Calculated properties

Q: What does rev-vdW-DF2 give for BOH/Ru(0001)?
A: The smallest bond length between B of the adsorbate and Ru of the surface is 2.14 Å, the intramolecular B–O bond length of the adsorbed species is 1.35 Å and the intramolecular O–H bond length of the adsorbed species is 0.97 Å.